With TASK, we obtain for substitutional C on an O site with added H near the amorphous Al₂O₃/amorphous InGaZn₄O₇ interface (1.9 Å into the amorphous InGaZn4O7 from interface 1) (remark: one site in one model; a metastable level in HSE06; the glass itself may hold the carrier; the passivant doesn't stay bonded at the defect; includes a wider rearrangement of the stack; an unsure charge correction; the same calculation in HSE06 missed its lab check) a transition level above valence band of amorphous InGaZn4O7 (+7/+5) of 1.75 eV.
With TASK, we obtain for C replacing O near the interface of an amorphous HfO₂ layer on amorphous InGaZn₄O₇ (6.2 Å into the amorphous InGaZn4O7 from interface 1) (remark: one site in one model; one charge is only metastable; includes a wider rearrangement of the stack; an unsure charge correction; the same calculation in HSE06 missed its lab check) a transition level above valence band of amorphous InGaZn4O7 (+6/+5) of 4.31 eV.